{"formula": "Mg2CdZnTeSO2", "sg": "Pm", "xc": "HSE03", "remark": "doubtful: it includes the strain energy of another functional's geometry", "energy of mixing from Mg2CdZnS2O2 and Mg2CdZnTe2O2 in the Pm structure [meV/atom]": 53.94}